the reaction H2O* + O* → 2 OH* on Al/Cu-terminated η2-CuAl(001) (axes b < c < a) was studied in rev-vdW-DF2, where its O-H distance in the transition state (breaking bond) equals 1.17 Å, its H-O distance in the transition state (forming bond) equals 1.31 Å, its magnitude of the transition state's imaginary frequency (rigid slab) equals 986 cm-1, its net Bader charge on the adsorbate in the transition state equals -1.72 e and its zero-point correction to the forward barrier equals -0.10 eV.
Within rev-vdW-DF2, loss of one H atom from adsorbed CH<sub>3</sub>OH to the surface, forming CH<sub>3</sub>O* and H*, on Al-terminated NiAl(100) is found to have a O-H distance in the transition state (breaking bond) of 1.28 Å, a magnitude of the transition state's imaginary frequency (rigid slab) of 1320 cm-1, a net Bader charge on the adsorbate in the transition state of -0.79 e and a zero-point correction to the forward barrier of -0.18 eV.
Within rev-vdW-DF2, the reaction H<sub>2</sub>O* + O* → 2 OH* on Mo(110) precovered with 8.0 O per nm² (cell cross-section 1.12 nm^2) (remark: the layer rearranges into a higher form than its reference, and a lower one may exist) is found to have a O-H distance in the transition state (breaking bond) of 1.26 Å, a H-O distance in the transition state (forming bond) of 1.20 Å, a magnitude of the transition state's imaginary frequency (rigid slab) of 1085 cm-1, a net Bader charge on the adsorbate in the transition state of -1.09 e and a zero-point correction to the forward barrier of -0.13 eV.
the elementary step CH<sub>2</sub>OH* + * → HCHO* + H* on Rh(100) was studied in rev-vdW-DF2, where its O-H distance in the transition state (breaking bond) equals 1.45 Å, its magnitude of the transition state's imaginary frequency (rigid slab) equals 878 cm-1, its net Bader charge on the adsorbate in the transition state equals -0.22 e and its zero-point correction to the forward barrier equals -0.22 eV.